Simulation summary

According to r2SCAN+U, CuFe4CrO8 (C2/m) has a heat of formation of -1.65 eV per atom. According to DFT-HSE06, MgS2O7 (Imm2) has a heat of formation of -1.68 eV per atom. At the DFT-r2SCAN level, GdIr3Si2 (P6/mmm) shows a heat of formation of -0.99 eV per atom. At the DFT-r2SCAN level, ZrNb2B6 (P6/mmm) shows a heat of formation of -0.86 eV per atom. According to optB86b-vdW, Pt2Te3 (P21/m) has a heat of formation of -0.31 eV per atom. At the DFT-PBE level, Re3Ir (P63/mmc) shows a heat of formation of -0.22 eV per atom. Measurements on KOH(H2O) (phase not stated) find a formation enthalpy of -179.6 kcal/mol (298 K). At the HSE06+D3 level, KOH·H2O (P21) shows a heat of formation of -1.32 eV per atom. According to DFT-r2SCAN, NbNiB (P-62m) has a heat of formation of -0.52 eV per atom. At the DFT-r2SCAN level, SrZn2 (P6/mmm) shows a heat of formation of -0.25 eV per atom. At the r2SCAN+rVV10 level, Sn2Mo3O8 (R3m) shows a heat of formation of -1.91 eV per atom. At the DFT-r2SCAN level, DyMgRhPb (F-43m) shows a heat of formation of -0.43 eV per atom. According to DFT-r2SCAN, rhombohedral ZnIn2S4 (R3m) has a heat of formation of -0.76 eV per atom.